First-principles data

| formula | symmetry | system | method | formation enthalpy [eV/atom] |
|---|---|---|---|---|
| B9 Mg2 N9 Na4 Se16 Sn6 | P-6m2 | - | r²SCAN+rVV10 | -1.00 |
| Hf<sub>3</sub>AlC<sub>2</sub> MAX phase | - | - | r2SCAN | -0.90 |
| La3 Sb2 Se3 | P4/nmm | NM calculation | r2SCAN | -1.88 |
| Ba6 Cu3 Ge4 Li7 Mg1 S24 Si2 | P2 | - | r2SCAN | -1.35 |
| B2 C1 Ti1 V1 | R3m | - | r2SCAN | -0.85 |
| Ag1 Cu1 Si1 Sr1 Te4 | I-4 | - | r2SCAN | -0.54 |
| lithium dimolybdate | C2/c | - | r²SCAN+U+rVV10 | -2.08 |
| B6 O13 Zn4 | I-43m | - | r2SCAN | -2.29 |